{"formula": "hexagonal AlAgTi6", "sg": "P-6m2", "xc": "r2SCAN meta-GGA", "computed band gap Eg [eV]": 0.00}
{"formula": "triclinic Cd2Zn2MgTe5", "sg": "P1", "xc": "HSE06 hybrid DFT", "computed band gap Eg [eV]": 2.20}
{"formula": "CsInBr2", "sg": "R-3m", "case": "+1.5% biaxial strain in the (0001) plane", "xc": "r2SCAN meta-GGA", "computed band gap Eg [eV]": 2.80}
{"formula": "rhombohedral AlGa4P2As3", "sg": "R3m", "case": "biaxial ε∥ = +1.5%, (0001) plane", "xc": "DFT-LDA", "computed band gap Eg [eV]": 0.67}